Rb2TlScBr6 in Fm-3m; r2SCAN+rVV10; density 4.00 g/cm³; energy above competing phases 71 meV/atom; cohesive energy 3.45 eV/atom
KCoFeF7 in Imma; r2SCAN+U; formation energy -2.51 eV/atom
rhombohedral LiRuO₃ in No. 155, transition: Néel; PBE linear response, Monte Carlo; Néel temperature by linear response 544 K
hexagonal BaMn₃O₄ in No. 186; r2SCAN+U; density 4.85 g/cm³; energy above competing phases 91 meV/atom